Relaxed structures from a DFT study of Ir(Me-amd)(CO)2 adsorbed on Ir(111) precovered with 7.4 O per nm²

They can include metastable forms and reference structures, such as a clean host or a free molecule. Learned potentials proposed many of the starting structures, and made any amorphous part.

A slab (C6H9Ir151N2O14), relaxed in rev-vdW-DF2 with the first 100 atoms held:
182
Lattice="13.643 0 0 -6.8215 11.8152 0 0 0 30" pbc="T T F"
Ir 1.364 0.788 6
Ir 4.093 0.788 6
Ir 6.821 0.788 6
Ir 9.55 0.788 6
Ir 12.279 0.788 6
Ir 0 3.151 6
Ir 2.729 3.151 6
Ir 5.457 3.151 6
Ir 8.186 3.151 6
Ir 10.914 3.151 6
Ir -1.364 5.514 6
Ir 1.364 5.514 6
Ir 4.093 5.514 6
Ir 6.822 5.514 6
Ir 9.55 5.514 6
Ir -2.729 7.877 6
Ir 0 7.877 6
Ir 2.729 7.877 6
Ir 5.457 7.877 6
Ir 8.186 7.877 6
Ir -4.093 10.24 6
Ir -1.364 10.24 6
Ir 1.364 10.24 6
Ir 4.093 10.24 6
Ir 6.822 10.24 6
Ir 0 0 8.228
Ir 2.729 0 8.228
Ir 5.457 0 8.228
Ir 8.186 0 8.228
Ir 10.914 0 8.228
Ir -1.364 2.363 8.228
Ir 1.364 2.363 8.228
Ir 4.093 2.363 8.228
Ir 6.822 2.363 8.228
Ir 9.55 2.363 8.228
Ir -2.729 4.726 8.228
Ir 0 4.726 8.228
Ir 2.729 4.726 8.228
Ir 5.457 4.726 8.228
Ir 8.186 4.726 8.228
Ir -4.093 7.089 8.228
Ir -1.364 7.089 8.228
Ir 1.364 7.089 8.228
Ir 4.093 7.089 8.228
Ir 6.821 7.089 8.228
Ir -5.457 9.452 8.228
Ir -2.729 9.452 8.228
Ir 0 9.452 8.228
Ir 2.729 9.452 8.228
Ir 5.457 9.452 8.228
Ir 0 1.575 10.456
Ir 2.729 1.575 10.456
Ir 5.457 1.575 10.456
Ir 8.186 1.575 10.456
Ir 10.914 1.575 10.456
Ir -1.364 3.938 10.456
Ir 1.364 3.938 10.456
Ir 4.093 3.938 10.456
Ir 6.822 3.938 10.456
Ir 9.55 3.938 10.456
Ir -2.729 6.301 10.456
Ir 0 6.301 10.456
Ir 2.729 6.301 10.456
Ir 5.457 6.301 10.456
Ir 8.186 6.301 10.456
Ir -4.093 8.665 10.456
Ir -1.364 8.665 10.456
Ir 1.364 8.665 10.456
Ir 4.093 8.665 10.456
Ir 6.821 8.665 10.456
Ir -5.457 11.027 10.456
Ir -2.729 11.027 10.456
Ir 0 11.027 10.456
Ir 2.729 11.027 10.456
Ir 5.457 11.027 10.456
Ir 1.364 0.788 12.684
Ir 4.093 0.788 12.684
Ir 6.821 0.788 12.684
Ir 9.55 0.788 12.684
Ir 12.279 0.788 12.684
Ir 0 3.151 12.684
Ir 2.729 3.151 12.684
Ir 5.457 3.151 12.684
Ir 8.186 3.151 12.684
Ir 10.914 3.151 12.684
Ir -1.364 5.514 12.684
Ir 1.364 5.514 12.684
Ir 4.093 5.514 12.684
Ir 6.822 5.514 12.684
Ir 9.55 5.514 12.684
Ir -2.729 7.877 12.684
Ir 0 7.877 12.684
Ir 2.729 7.877 12.684
Ir 5.457 7.877 12.684
Ir 8.186 7.877 12.684
Ir -4.093 10.24 12.684
Ir -1.364 10.24 12.684
Ir 1.364 10.24 12.684
Ir 4.093 10.24 12.684
Ir 6.822 10.24 12.684
Ir 5.448 0.007 14.893
Ir 10.917 0.003 14.927
Ir 13.635 0.011 14.899
Ir 1.382 2.369 14.909
Ir 4.109 2.373 14.919
Ir 6.825 2.357 14.923
Ir 9.547 2.383 14.886
Ir 12.265 2.352 14.889
Ir -2.707 4.715 14.888
Ir -0.012 4.731 14.925
Ir 2.714 4.735 14.924
Ir 5.459 4.72 14.865
Ir 8.202 4.737 14.916
Ir -1.369 7.073 14.901
Ir 1.37 7.093 14.893
Ir 4.098 7.088 14.943
Ir 6.818 7.087 14.945
Ir 9.542 7.086 14.883
Ir 5.451 9.436 14.923
Ir -5.454 9.455 14.861
Ir -2.72 9.452 14.922
Ir 0.003 9.462 14.902
Ir 2.712 9.461 14.937
Ir -4.092 11.805 14.92
Ir 1.356 11.807 14.896
Ir 0.023 1.551 17.096
Ir 2.774 1.562 17.085
Ir 5.489 1.642 17.141
Ir 8.153 1.591 17.077
Ir 4.091 3.89 17.114
Ir 6.854 3.887 17.114
Ir -2.701 6.309 17.109
Ir -4.053 8.687 17.108
Ir -1.401 8.659 17.061
Ir -2.766 10.968 17.127
Ir -5.44 11.074 17.096
Ir 10.928 1.54 17.179
Ir 1.394 3.855 17.153
Ir 9.539 3.918 17.172
Ir -1.338 3.954 17.181
Ir -0.109 6.298 17.194
Ir 2.691 6.313 17.221
Ir 5.474 6.317 17.212
Ir 8.214 6.307 17.212
Ir 4.136 8.641 17.163
Ir 6.797 8.679 17.198
Ir 1.285 8.764 17.2
Ir 2.603 11.05 17.166
Ir -0.092 11.077 17.2
Ir 5.512 11.132 17.156
O 10.921 3.135 18.445
O 4.121 5.409 18.442
O 1.295 5.464 18.411
O 9.649 5.546 18.448
O 2.706 7.952 18.443
O 8.271 7.972 18.447
O 4.099 10.283 18.367
O 9.438 0.818 18.467
O 0.052 3.027 18.465
O 6.804 5.392 18.455
O -0.12 7.939 18.483
O 6.891 10.313 18.457
N 5.659 1.189 19.202
N -2.3 11.042 19.194
C -0.882 11.531 19.167
Ir 3.624 1.056 19.68
H 7.579 1.958 19.759
H -2.01 8.998 19.755
H 6.201 3.08 19.941
H -3.671 9.63 19.928
C -2.607 9.875 20.044
C 6.52 2.035 20.05
H 0.132 9.915 20.163
H 1.025 11.447 20.161
C 1.929 0.525 20.293
C 3.244 2.789 20.305
C 0.025 11.005 20.255
O 0.941 0.192 20.781
O 3.05 3.809 20.803
H 6.413 1.738 21.105
H -2.408 10.118 21.099
H -0.371 11.236 21.26

A slab (C6H9Ir151N2O14), relaxed in rev-vdW-DF2 with the first 100 atoms held:
182
Lattice="13.643 0 0 -6.8215 11.8152 0 0 0 30" pbc="T T F"
Ir 1.364 0.788 6
Ir 4.093 0.788 6
Ir 6.821 0.788 6
Ir 9.55 0.788 6
Ir 12.279 0.788 6
Ir 0 3.151 6
Ir 2.729 3.151 6
Ir 5.457 3.151 6
Ir 8.186 3.151 6
Ir 10.914 3.151 6
Ir -1.364 5.514 6
Ir 1.364 5.514 6
Ir 4.093 5.514 6
Ir 6.822 5.514 6
Ir 9.55 5.514 6
Ir -2.729 7.877 6
Ir 0 7.877 6
Ir 2.729 7.877 6
Ir 5.457 7.877 6
Ir 8.186 7.877 6
Ir -4.093 10.24 6
Ir -1.364 10.24 6
Ir 1.364 10.24 6
Ir 4.093 10.24 6
Ir 6.822 10.24 6
Ir 0 0 8.228
Ir 2.729 0 8.228
Ir 5.457 0 8.228
Ir 8.186 0 8.228
Ir 10.914 0 8.228
Ir -1.364 2.363 8.228
Ir 1.364 2.363 8.228
Ir 4.093 2.363 8.228
Ir 6.822 2.363 8.228
Ir 9.55 2.363 8.228
Ir -2.729 4.726 8.228
Ir 0 4.726 8.228
Ir 2.729 4.726 8.228
Ir 5.457 4.726 8.228
Ir 8.186 4.726 8.228
Ir -4.093 7.089 8.228
Ir -1.364 7.089 8.228
Ir 1.364 7.089 8.228
Ir 4.093 7.089 8.228
Ir 6.821 7.089 8.228
Ir -5.457 9.452 8.228
Ir -2.729 9.452 8.228
Ir 0 9.452 8.228
Ir 2.729 9.452 8.228
Ir 5.457 9.452 8.228
Ir 0 1.575 10.456
Ir 2.729 1.575 10.456
Ir 5.457 1.575 10.456
Ir 8.186 1.575 10.456
Ir 10.914 1.575 10.456
Ir -1.364 3.938 10.456
Ir 1.364 3.938 10.456
Ir 4.093 3.938 10.456
Ir 6.822 3.938 10.456
Ir 9.55 3.938 10.456
Ir -2.729 6.301 10.456
Ir 0 6.301 10.456
Ir 2.729 6.301 10.456
Ir 5.457 6.301 10.456
Ir 8.186 6.301 10.456
Ir -4.093 8.665 10.456
Ir -1.364 8.665 10.456
Ir 1.364 8.665 10.456
Ir 4.093 8.665 10.456
Ir 6.821 8.665 10.456
Ir -5.457 11.027 10.456
Ir -2.729 11.027 10.456
Ir 0 11.027 10.456
Ir 2.729 11.027 10.456
Ir 5.457 11.027 10.456
Ir 1.364 0.788 12.684
Ir 4.093 0.788 12.684
Ir 6.821 0.788 12.684
Ir 9.55 0.788 12.684
Ir 12.279 0.788 12.684
Ir 0 3.151 12.684
Ir 2.729 3.151 12.684
Ir 5.457 3.151 12.684
Ir 8.186 3.151 12.684
Ir 10.914 3.151 12.684
Ir -1.364 5.514 12.684
Ir 1.364 5.514 12.684
Ir 4.093 5.514 12.684
Ir 6.822 5.514 12.684
Ir 9.55 5.514 12.684
Ir -2.729 7.877 12.684
Ir 0 7.877 12.684
Ir 2.729 7.877 12.684
Ir 5.457 7.877 12.684
Ir 8.186 7.877 12.684
Ir -4.093 10.24 12.684
Ir -1.364 10.24 12.684
Ir 1.364 10.24 12.684
Ir 4.093 10.24 12.684
Ir 6.822 10.24 12.684
Ir 5.458 0.015 14.896
Ir 13.629 0.006 14.902
Ir 6.817 2.348 14.918
Ir 1.357 2.366 14.906
Ir 4.09 2.384 14.886
Ir 9.546 2.381 14.887
Ir 12.274 2.369 14.915
Ir 2.717 4.708 14.918
Ir 5.468 4.747 14.913
Ir 8.166 4.743 14.91
Ir 10.909 4.717 14.913
Ir -4.093 7.1 14.864
Ir -1.379 7.092 14.91
Ir 1.381 7.072 14.89
Ir 4.089 7.112 14.89
Ir 5.466 9.445 14.889
Ir 8.181 9.444 14.889
Ir -2.72 9.457 14.94
Ir 0.005 9.451 14.869
Ir 2.725 9.459 14.941
Ir -4.097 11.799 14.908
Ir 1.371 11.812 14.928
Ir 4.104 11.811 14.89
Ir -0.002 4.715 14.952
Ir 6.823 7.096 14.952
Ir -0.014 1.587 17.059
Ir 2.698 1.568 17.064
Ir 10.931 1.591 17.094
Ir 4.034 3.929 17.141
Ir 9.588 3.933 17.12
Ir -2.701 6.294 17.093
Ir -0.002 6.297 17.067
Ir 2.7 6.282 17.093
Ir 1.37 8.62 17.119
Ir -4.055 8.671 17.126
Ir 0.018 11.032 17.136
Ir -5.459 11.072 17.083
Ir 5.462 1.536 17.167
Ir 8.138 1.507 17.166
Ir -1.409 3.928 17.185
Ir 6.8 3.998 17.157
Ir 5.48 6.285 17.182
Ir 8.163 6.286 17.208
Ir -1.414 8.589 17.206
Ir 4.017 8.647 17.183
Ir 6.84 8.712 17.245
Ir -2.82 11 17.176
Ir 2.649 10.989 17.181
Ir 5.475 11.109 17.167
Ir 1.375 3.919 17.382
O 4.019 0.793 18.445
O 9.595 0.805 18.448
O 5.433 3.149 18.432
O 8.179 3.128 18.395
O 4.03 5.542 18.435
O -1.338 10.251 18.405
O 4.066 10.274 18.436
O 9.625 5.533 18.452
O 0.048 7.834 18.47
O 5.39 7.865 18.45
O 8.31 7.904 18.467
O 6.898 10.37 18.48
C 1.591 4.186 19.308
N -1.423 3.902 19.407
Ir 0.253 2.583 19.498
H -0.589 5.83 19.686
C 1.489 1.31 20.062
C 11.436 2.95 20.121
C -1.367 5.199 20.127
H -2.328 5.728 20.055
O 2.019 4.813 20.21
N 12.17 1.884 20.302
H 9.665 4.13 20.334
H 9.42 2.37 20.445
O 2.148 0.534 20.608
H 5.527 11.636 20.551
H 10.692 0.458 20.749
C 10.099 3.196 20.705
C 11.755 0.653 20.95
H -1.118 5.024 21.187
H 10.177 3.234 21.805
H 11.922 0.725 22.037

A slab (C6H9Ir151N2O14), relaxed in rev-vdW-DF2 with the first 100 atoms held:
182
Lattice="13.643 0 0 -6.8215 11.8152 0 0 0 30" pbc="T T F"
Ir 1.364 0.788 6
Ir 4.093 0.788 6
Ir 6.821 0.788 6
Ir 9.55 0.788 6
Ir 12.279 0.788 6
Ir 0 3.151 6
Ir 2.729 3.151 6
Ir 5.457 3.151 6
Ir 8.186 3.151 6
Ir 10.914 3.151 6
Ir -1.364 5.514 6
Ir 1.364 5.514 6
Ir 4.093 5.514 6
Ir 6.822 5.514 6
Ir 9.55 5.514 6
Ir -2.729 7.877 6
Ir 0 7.877 6
Ir 2.729 7.877 6
Ir 5.457 7.877 6
Ir 8.186 7.877 6
Ir -4.093 10.24 6
Ir -1.364 10.24 6
Ir 1.364 10.24 6
Ir 4.093 10.24 6
Ir 6.822 10.24 6
Ir 0 0 8.228
Ir 2.729 0 8.228
Ir 5.457 0 8.228
Ir 8.186 0 8.228
Ir 10.914 0 8.228
Ir -1.364 2.363 8.228
Ir 1.364 2.363 8.228
Ir 4.093 2.363 8.228
Ir 6.822 2.363 8.228
Ir 9.55 2.363 8.228
Ir -2.729 4.726 8.228
Ir 0 4.726 8.228
Ir 2.729 4.726 8.228
Ir 5.457 4.726 8.228
Ir 8.186 4.726 8.228
Ir -4.093 7.089 8.228
Ir -1.364 7.089 8.228
Ir 1.364 7.089 8.228
Ir 4.093 7.089 8.228
Ir 6.821 7.089 8.228
Ir -5.457 9.452 8.228
Ir -2.729 9.452 8.228
Ir 0 9.452 8.228
Ir 2.729 9.452 8.228
Ir 5.457 9.452 8.228
Ir 0 1.575 10.456
Ir 2.729 1.575 10.456
Ir 5.457 1.575 10.456
Ir 8.186 1.575 10.456
Ir 10.914 1.575 10.456
Ir -1.364 3.938 10.456
Ir 1.364 3.938 10.456
Ir 4.093 3.938 10.456
Ir 6.822 3.938 10.456
Ir 9.55 3.938 10.456
Ir -2.729 6.301 10.456
Ir 0 6.301 10.456
Ir 2.729 6.301 10.456
Ir 5.457 6.301 10.456
Ir 8.186 6.301 10.456
Ir -4.093 8.665 10.456
Ir -1.364 8.665 10.456
Ir 1.364 8.665 10.456
Ir 4.093 8.665 10.456
Ir 6.821 8.665 10.456
Ir -5.457 11.027 10.456
Ir -2.729 11.027 10.456
Ir 0 11.027 10.456
Ir 2.729 11.027 10.456
Ir 5.457 11.027 10.456
Ir 1.364 0.788 12.684
Ir 4.093 0.788 12.684
Ir 6.821 0.788 12.684
Ir 9.55 0.788 12.684
Ir 12.279 0.788 12.684
Ir 0 3.151 12.684
Ir 2.729 3.151 12.684
Ir 5.457 3.151 12.684
Ir 8.186 3.151 12.684
Ir 10.914 3.151 12.684
Ir -1.364 5.514 12.684
Ir 1.364 5.514 12.684
Ir 4.093 5.514 12.684
Ir 6.822 5.514 12.684
Ir 9.55 5.514 12.684
Ir -2.729 7.877 12.684
Ir 0 7.877 12.684
Ir 2.729 7.877 12.684
Ir 5.457 7.877 12.684
Ir 8.186 7.877 12.684
Ir -4.093 10.24 12.684
Ir -1.364 10.24 12.684
Ir 1.364 10.24 12.684
Ir 4.093 10.24 12.684
Ir 6.822 10.24 12.684
Ir 5.447 0.006 14.892
Ir 10.921 0.006 14.927
Ir 13.633 0.011 14.903
Ir 1.379 2.354 14.885
Ir 4.104 2.371 14.919
Ir 6.824 2.356 14.922
Ir 9.546 2.38 14.887
Ir 12.267 2.369 14.924
Ir -2.714 4.718 14.887
Ir -0.011 4.733 14.924
Ir 2.714 4.73 14.903
Ir 5.459 4.721 14.864
Ir 8.199 4.733 14.916
Ir -1.381 7.084 14.887
Ir 1.362 7.08 14.928
Ir 4.105 7.097 14.917
Ir 6.828 7.085 14.948
Ir 9.55 7.074 14.916
Ir 5.456 9.438 14.917
Ir -5.452 9.453 14.864
Ir -2.721 9.453 14.922
Ir 0 9.464 14.895
Ir 2.715 9.46 14.927
Ir -4.094 11.801 14.919
Ir 1.354 11.809 14.895
Ir 2.776 1.548 17.087
Ir 0.044 1.559 17.109
Ir 5.485 1.642 17.133
Ir 8.148 1.589 17.076
Ir 1.401 3.909 17.109
Ir 4.056 3.904 17.102
Ir 6.831 3.886 17.11
Ir -4.043 8.683 17.11
Ir -1.396 8.691 17.077
Ir -2.772 10.971 17.133
Ir -5.446 11.076 17.102
Ir 10.926 1.523 17.176
Ir 9.526 3.897 17.178
Ir 2.676 6.22 17.155
Ir -2.704 6.343 17.178
Ir 0.051 6.317 17.176
Ir 5.439 6.321 17.201
Ir 8.197 6.295 17.215
Ir 4.141 8.636 17.152
Ir 6.795 8.671 17.201
Ir 1.294 8.769 17.164
Ir 2.602 11.036 17.164
Ir -0.089 11.079 17.201
Ir 5.502 11.114 17.154
Ir -1.326 3.916 17.251
O 6.782 5.396 18.445
O 9.571 5.502 18.449
O 2.696 7.87 18.381
O 8.268 7.97 18.445
O 4.082 10.271 18.381
O 9.441 0.804 18.458
O 0.167 3.055 18.479
O 10.889 3.085 18.456
O 4.068 5.426 18.457
O -1.321 5.569 18.456
O -0.069 7.963 18.457
O 6.885 10.306 18.457
N 5.653 1.196 19.199
N -2.304 11.05 19.199
C -0.886 11.539 19.167
Ir 3.62 1.063 19.686
H 7.575 1.961 19.75
H -2.01 9.002 19.752
H 6.201 3.087 19.933
H -3.671 9.633 19.934
C 6.518 2.042 20.044
C -2.607 9.879 20.045
H 0.137 9.923 20.157
H 1.024 11.458 20.157
C 1.925 0.534 20.301
C 3.236 2.797 20.3
C 0.025 11.011 20.252
O 0.936 0.201 20.788
O 3.032 3.82 20.789
H 6.413 1.746 21.1
H -2.403 10.118 21.1
H -0.369 11.239 21.259

A slab (C6H9Ir151N2O14), relaxed in rev-vdW-DF2 with the first 100 atoms held:
182
Lattice="13.643 0 0 -6.8215 11.8152 0 0 0 30" pbc="T T F"
Ir 1.364 0.788 6
Ir 4.093 0.788 6
Ir 6.821 0.788 6
Ir 9.55 0.788 6
Ir 12.279 0.788 6
Ir 0 3.151 6
Ir 2.729 3.151 6
Ir 5.457 3.151 6
Ir 8.186 3.151 6
Ir 10.914 3.151 6
Ir -1.364 5.514 6
Ir 1.364 5.514 6
Ir 4.093 5.514 6
Ir 6.822 5.514 6
Ir 9.55 5.514 6
Ir -2.729 7.877 6
Ir 0 7.877 6
Ir 2.729 7.877 6
Ir 5.457 7.877 6
Ir 8.186 7.877 6
Ir -4.093 10.24 6
Ir -1.364 10.24 6
Ir 1.364 10.24 6
Ir 4.093 10.24 6
Ir 6.822 10.24 6
Ir 0 0 8.228
Ir 2.729 0 8.228
Ir 5.457 0 8.228
Ir 8.186 0 8.228
Ir 10.914 0 8.228
Ir -1.364 2.363 8.228
Ir 1.364 2.363 8.228
Ir 4.093 2.363 8.228
Ir 6.822 2.363 8.228
Ir 9.55 2.363 8.228
Ir -2.729 4.726 8.228
Ir 0 4.726 8.228
Ir 2.729 4.726 8.228
Ir 5.457 4.726 8.228
Ir 8.186 4.726 8.228
Ir -4.093 7.089 8.228
Ir -1.364 7.089 8.228
Ir 1.364 7.089 8.228
Ir 4.093 7.089 8.228
Ir 6.821 7.089 8.228
Ir -5.457 9.452 8.228
Ir -2.729 9.452 8.228
Ir 0 9.452 8.228
Ir 2.729 9.452 8.228
Ir 5.457 9.452 8.228
Ir 0 1.575 10.456
Ir 2.729 1.575 10.456
Ir 5.457 1.575 10.456
Ir 8.186 1.575 10.456
Ir 10.914 1.575 10.456
Ir -1.364 3.938 10.456
Ir 1.364 3.938 10.456
Ir 4.093 3.938 10.456
Ir 6.822 3.938 10.456
Ir 9.55 3.938 10.456
Ir -2.729 6.301 10.456
Ir 0 6.301 10.456
Ir 2.729 6.301 10.456
Ir 5.457 6.301 10.456
Ir 8.186 6.301 10.456
Ir -4.093 8.665 10.456
Ir -1.364 8.665 10.456
Ir 1.364 8.665 10.456
Ir 4.093 8.665 10.456
Ir 6.821 8.665 10.456
Ir -5.457 11.027 10.456
Ir -2.729 11.027 10.456
Ir 0 11.027 10.456
Ir 2.729 11.027 10.456
Ir 5.457 11.027 10.456
Ir 1.364 0.788 12.684
Ir 4.093 0.788 12.684
Ir 6.821 0.788 12.684
Ir 9.55 0.788 12.684
Ir 12.279 0.788 12.684
Ir 0 3.151 12.684
Ir 2.729 3.151 12.684
Ir 5.457 3.151 12.684
Ir 8.186 3.151 12.684
Ir 10.914 3.151 12.684
Ir -1.364 5.514 12.684
Ir 1.364 5.514 12.684
Ir 4.093 5.514 12.684
Ir 6.822 5.514 12.684
Ir 9.55 5.514 12.684
Ir -2.729 7.877 12.684
Ir 0 7.877 12.684
Ir 2.729 7.877 12.684
Ir 5.457 7.877 12.684
Ir 8.186 7.877 12.684
Ir -4.093 10.24 12.684
Ir -1.364 10.24 12.684
Ir 1.364 10.24 12.684
Ir 4.093 10.24 12.684
Ir 6.822 10.24 12.684
Ir 0.013 0.009 14.916
Ir 2.713 0.001 14.905
Ir 5.443 0.006 14.938
Ir 8.177 0.004 14.864
Ir 6.821 2.348 14.912
Ir 12.277 2.346 14.907
Ir 1.365 2.366 14.934
Ir 4.091 2.376 14.896
Ir 9.546 2.381 14.89
Ir -2.731 4.733 14.856
Ir -0.011 4.727 14.91
Ir 2.74 4.721 14.89
Ir 5.465 4.729 14.867
Ir 8.187 4.733 14.933
Ir -4.09 7.107 14.897
Ir -1.368 7.074 14.916
Ir 1.373 7.097 14.92
Ir 4.081 7.084 14.898
Ir 6.823 7.091 14.944
Ir 5.461 9.445 14.894
Ir -5.457 9.453 14.866
Ir -2.725 9.454 14.934
Ir -0.01 9.454 14.867
Ir 2.711 9.465 14.923
Ir 4.089 11.812 14.931
Ir 2.692 1.639 17.148
Ir 8.189 1.575 17.12
Ir -1.355 3.924 17.083
Ir 1.369 3.892 17.102
Ir 6.862 3.918 17.106
Ir -2.717 6.297 17.125
Ir 5.457 6.317 17.109
Ir -1.387 8.638 17.108
Ir 4.074 8.663 17.063
Ir -0.02 11.03 17.14
Ir 5.451 11.032 17.087
Ir 5.559 1.547 17.174
Ir 10.983 1.538 17.159
Ir 0.05 1.589 17.163
Ir 4.093 3.931 17.193
Ir 9.513 3.929 17.183
Ir -0.087 6.229 17.173
Ir 8.105 6.241 17.194
Ir 2.741 6.343 17.177
Ir -4.05 8.636 17.185
Ir 6.73 8.647 17.193
Ir 1.4 8.65 17.193
Ir -2.656 10.972 17.172
Ir 2.781 11 17.194
Ir -5.478 11.062 17.201
O 4.071 0.809 18.384
O 9.526 0.809 18.434
O 10.961 3.15 18.42
O 1.337 5.436 18.431
O 9.586 5.545 18.448
O -0.059 7.87 18.431
O 8.165 7.852 18.423
O -4.049 10.239 18.446
O 1.319 10.274 18.443
O 5.551 3.153 18.459
O 4.157 5.569 18.466
O 6.71 10.259 18.472
Ir 0.347 1.687 20.028
C 12.374 0.758 20.235
C -0.474 3.373 20.158
H 2.541 4.318 20.158
N 2.317 2.251 20.319
H 4.062 3.439 20.413
N 1.689 0.174 20.497
O -0.87 4.405 20.483
H 7.663 10.084 20.538
O 11.452 0.147 20.558
C 2.997 3.477 20.692
C 2.679 1.033 20.765
H -4.28 10.14 21.043
C -5.241 10.672 21.093
H 4.733 1.425 21.191
H -2.538 11.512 21.201
C 3.949 0.709 21.466
H 2.918 3.67 21.776
H -5.559 10.737 22.149
H 3.811 0.747 22.56

A slab (C6H9Ir151N2O14), relaxed in rev-vdW-DF2 with the first 100 atoms held:
182
Lattice="13.643 0 0 -6.8215 11.8152 0 0 0 30" pbc="T T F"
Ir 1.364 0.788 6
Ir 4.093 0.788 6
Ir 6.821 0.788 6
Ir 9.55 0.788 6
Ir 12.279 0.788 6
Ir 0 3.151 6
Ir 2.729 3.151 6
Ir 5.457 3.151 6
Ir 8.186 3.151 6
Ir 10.914 3.151 6
Ir -1.364 5.514 6
Ir 1.364 5.514 6
Ir 4.093 5.514 6
Ir 6.822 5.514 6
Ir 9.55 5.514 6
Ir -2.729 7.877 6
Ir 0 7.877 6
Ir 2.729 7.877 6
Ir 5.457 7.877 6
Ir 8.186 7.877 6
Ir -4.093 10.24 6
Ir -1.364 10.24 6
Ir 1.364 10.24 6
Ir 4.093 10.24 6
Ir 6.822 10.24 6
Ir 0 0 8.228
Ir 2.729 0 8.228
Ir 5.457 0 8.228
Ir 8.186 0 8.228
Ir 10.914 0 8.228
Ir -1.364 2.363 8.228
Ir 1.364 2.363 8.228
Ir 4.093 2.363 8.228
Ir 6.822 2.363 8.228
Ir 9.55 2.363 8.228
Ir -2.729 4.726 8.228
Ir 0 4.726 8.228
Ir 2.729 4.726 8.228
Ir 5.457 4.726 8.228
Ir 8.186 4.726 8.228
Ir -4.093 7.089 8.228
Ir -1.364 7.089 8.228
Ir 1.364 7.089 8.228
Ir 4.093 7.089 8.228
Ir 6.821 7.089 8.228
Ir -5.457 9.452 8.228
Ir -2.729 9.452 8.228
Ir 0 9.452 8.228
Ir 2.729 9.452 8.228
Ir 5.457 9.452 8.228
Ir 0 1.575 10.456
Ir 2.729 1.575 10.456
Ir 5.457 1.575 10.456
Ir 8.186 1.575 10.456
Ir 10.914 1.575 10.456
Ir -1.364 3.938 10.456
Ir 1.364 3.938 10.456
Ir 4.093 3.938 10.456
Ir 6.822 3.938 10.456
Ir 9.55 3.938 10.456
Ir -2.729 6.301 10.456
Ir 0 6.301 10.456
Ir 2.729 6.301 10.456
Ir 5.457 6.301 10.456
Ir 8.186 6.301 10.456
Ir -4.093 8.665 10.456
Ir -1.364 8.665 10.456
Ir 1.364 8.665 10.456
Ir 4.093 8.665 10.456
Ir 6.821 8.665 10.456
Ir -5.457 11.027 10.456
Ir -2.729 11.027 10.456
Ir 0 11.027 10.456
Ir 2.729 11.027 10.456
Ir 5.457 11.027 10.456
Ir 1.364 0.788 12.684
Ir 4.093 0.788 12.684
Ir 6.821 0.788 12.684
Ir 9.55 0.788 12.684
Ir 12.279 0.788 12.684
Ir 0 3.151 12.684
Ir 2.729 3.151 12.684
Ir 5.457 3.151 12.684
Ir 8.186 3.151 12.684
Ir 10.914 3.151 12.684
Ir -1.364 5.514 12.684
Ir 1.364 5.514 12.684
Ir 4.093 5.514 12.684
Ir 6.822 5.514 12.684
Ir 9.55 5.514 12.684
Ir -2.729 7.877 12.684
Ir 0 7.877 12.684
Ir 2.729 7.877 12.684
Ir 5.457 7.877 12.684
Ir 8.186 7.877 12.684
Ir -4.093 10.24 12.684
Ir -1.364 10.24 12.684
Ir 1.364 10.24 12.684
Ir 4.093 10.24 12.684
Ir 6.822 10.24 12.684
Ir 5.465 0.003 14.871
Ir 8.185 0.004 14.938
Ir 10.912 0.004 14.862
Ir 13.632 0.002 14.909
Ir 12.278 2.349 14.921
Ir 1.373 2.371 14.919
Ir 4.082 2.355 14.904
Ir 6.827 2.367 14.943
Ir 9.553 2.369 14.872
Ir -2.727 4.727 14.918
Ir -0.01 4.726 14.868
Ir 2.715 4.738 14.922
Ir 5.461 4.719 14.9
Ir 8.19 4.739 14.898
Ir -1.361 7.097 14.92
Ir 1.357 7.093 14.863
Ir 4.081 7.088 14.936
Ir 6.818 7.092 14.864
Ir 9.539 7.082 14.899
Ir -0.001 9.441 14.915
Ir 5.46 9.434 14.915
Ir -5.447 9.466 14.918
Ir -2.735 9.455 14.918
Ir 2.727 9.471 14.899
Ir -4.079 11.812 14.89
Ir 5.466 1.596 17.124
Ir 10.916 1.57 17.13
Ir -1.445 3.936 17.132
Ir 4.077 3.932 17.068
Ir 9.607 3.985 17.149
Ir -2.703 6.215 17.133
Ir -0.009 6.3 17.132
Ir 5.429 6.292 17.121
Ir 1.357 8.667 17.124
Ir 6.818 8.68 17.109
Ir -5.457 11.022 17.094
Ir 0.032 11.01 17.117
Ir 5.477 11.012 17.093
Ir -0.087 1.504 17.171
Ir 8.114 1.529 17.209
Ir 2.739 1.621 17.179
Ir 1.393 3.929 17.19
Ir 6.751 3.918 17.172
Ir 2.769 6.262 17.191
Ir 8.195 6.286 17.186
Ir -1.272 8.61 17.171
Ir 4.188 8.619 17.189
Ir -4.103 8.734 17.169
Ir -2.741 11.004 17.202
Ir 2.687 11.015 17.194
O -0.084 3.156 18.405
O 8.245 3.191 18.404
O -2.719 7.792 18.407
O 2.697 7.894 18.42
O 8.143 7.93 18.44
O 4.152 10.259 18.433
O 1.34 0.725 18.452
O 4.153 0.83 18.458
O 9.584 0.823 18.456
O 1.318 5.543 18.455
O 6.734 5.515 18.459
O -1.278 10.236 18.454
H 5.384 11.452 20.407
H -6.498 11.741 20.443
H -4.599 10.697 20.531
H 7.987 5.849 20.629
H -3.855 9.079 20.62
O 4.293 5.225 20.785
C 4.679 6.313 20.832
H 9.336 7.006 20.788
Ir 5.35 8.051 20.877
N 6.51 9.764 20.857
C 6.319 11.192 20.921
N 7.393 7.803 21.026
C 3.617 8.741 20.971
C 7.676 9.114 20.985
O 2.581 9.224 21.128
C -4.617 9.735 21.061
C 8.344 6.731 21.178
H 6.235 11.531 21.97
H -4.34 9.923 22.111
H 8.448 6.451 22.242
